Calculated properties

amorphous Si3N4 with 4.3 NH2 and 4.3 NH per nm², reaction N-H* + SiMe2(C2H4CF3)(NMe2) → N-SiMe2(C2H4CF3)* + HNMe2 (SiMe2(C2H4CF3)(NMe2) = (dimethylamino)dimethyl(3,3,3-trifluoropropyl)silane), 1.16 nm² cell; ωB97M-V//r²SCAN+rVV10 (remark: not checked against measurements; its edge-sharing tetrahedra may be unusually reactive; one patch of a glass that a learned potential made; the slab has a lower form); reaction energy (from the separated reactants to the adsorbed products): -1.10 eV; reaction energy (from the separated reactants to the separated products): -0.64 eV; desorption energy of the gaseous product: 0.46 eV
zincblende zinc selenide (F-43m), Zn-site Al, μ_i = μ_i(pure element) for every species; HSE06 (remark: not checked against measurements); formation energy with Fermi level in mid gap: -0.36 eV; most stable charge with Fermi level in mid gap: 1 e; formation energy with Fermi level at valence band top (charge +1): -1.57 eV
amorphous indium gallium zinc oxide (In:Ga:Zn = 3:2:1 in atomic ratio) with interstitial oxygen, at a site where it rests at charge 0 as a peroxide ion, with O bonded to Ga at 1.89 Å, Ga at 2.06 Å, and O bonded to Ga at 2.08 Å, In at 2.15 Å, In at 2.34 Å; HSE06 (remark: a learned potential made the glass; not checked against measurements, and a related check on crystals missed; the RPA puts such levels lower in energy; one site in one model); transition level below conduction band (0/-2): 0.65 eV
the gas-phase dissociative electron attachment e⁻ + TaFCl3 → TaCl3 + F⁻; PBE0-D3(BJ)//ωB97X-D3(BJ) (remark: not checked against measurements; a ground state's spin is unsure); thermochemical threshold energy at 0 K: 2.60 eV
Ag (silver) (Fm-3m), isolated 0.62 nm thick (100) slab, 3 atomic layers thick, [011] transport direction, T = 300 K; r2SCAN (remark: not checked against measurements); ballistic conductance per width: 7.52 G₀/nm; ballistic conductance per cross-sectional area: 0.946 ×10¹⁵ S/m²; ratio to the bulk's ballistic conductance per area: 1.04; ratio to the bulk's conductivity (at the same constant relaxation time): 0.952
α-cristobalite SiO2(101) surface with 4.9 single silanols/nm², etch step (*O)3Si(CF3) + HF(g) → (*O)3SiF + CHF3(g) (HF replacing CF3), simulation cell of 1.63 nm²; rev-vdW-DF2//r²SCAN+rVV10 (remark: not checked against measurements); adsorption energy before reaction (negative if bound): -0.60 eV; reaction energy (from the separated reactants to the separated products): -1.69 eV; reaction energy (from the separated reactants to the adsorbed products, before desorption): -1.93 eV; desorption energy of the gaseous product: 0.24 eV
MgO (Fm-3m), As on Mg's site; G0W0 from r²SCAN + r²SCAN relaxation energies (remark: an unsure finite-size correction; the host's gap may be too narrow; not converged with the cell's size; not checked against measurements); transition level above valence band (+3/+1): 3.17 eV; transition level above valence band (-2/-3): 6.95 eV
Si–O bond cleavage in Si(OSiH3)3-OH (SiO2 cluster model) by HF with H3PO4 in aqueous solution, explicit solvation by 3 extra waters, 1 molar etchant in preassociated form, associative channel; ωB97M-V/C-PCM//B3LYP-D4 (remark: this method missed its lab check; in ωB97M-V/SMD it lies below a neighboring minimum, so is no barrier from that side); Gibbs energy of the second transition state relative to the separated reactants (H transfer, 25 °C): 40.4 kJ/mol; Gibbs energy of the third transition state relative to the separated reactants (2 H transfers, 25 °C): 41.0 kJ/mol
amorphous In-Zn-O with In:Zn = 1:1, O atom (bonded to 1 In and 3 Zn; 3.69 Å from the defect) at interstitial H (charge -1; as H on metal; nearest metals Zn at 1.7 Å, In at 1.8 Å, Zn at 2.5 Å, In at 2.8 Å and Zn at 3.3 Å); HSE06 on r²SCAN geometries (remark: such values missed their lab check; a learned potential made the glass; usually not the lowest form at this charge); quadrupole coupling C_Q of ¹⁷O: 2.13 MHz
the gas-phase dissociative electron attachment e⁻ + SnCl4(NCMe) → SnCl4⁻ + MeCN, NCMe: acetonitrile; PBE0-D3(BJ)//ωB97X-D3(BJ) (remark: not checked against measurements); thermochemical threshold energy at 0 K: -2.21 eV
wurtzite gallium nitride, N-site H, neutral, off-site H, vacancy–interstitial-like, defect concentration 1×10²⁰ cm⁻³; PBEsol (partly with r²SCAN force constants) + T-matrix and Boltzmann transport (remark: the same calculation in r2SCAN missed its lab check; from a small supercell, whose images affect the defect strongly); mean phonon-defect scattering rate (1 THz): 0.59 ns⁻¹; mean phonon-defect scattering rate (1.5 THz): 4.2 ns⁻¹; mean phonon-defect scattering rate (2 THz): 26 ns⁻¹; mean phonon-defect scattering rate (3 THz): 89 ns⁻¹; mean phonon-defect scattering rate (4 THz): 63 ns⁻¹; mean phonon-defect scattering rate (6 THz): 53 ns⁻¹
cubic boron arsenide (F-43m), vacant As site, charge-state-specific ground-state geometry; DD-r²SCAN (remark: the same atoms are lower as another defect; the spin is unsure; not checked against measurements); transition level above valence band (0/-1): 0.96 eV; pressure coefficient of the transition level's height above the valence band (0/-1): -2 meV/GPa; pressure coefficient of the transition level's depth below the conduction band (0/-1): -4 meV/GPa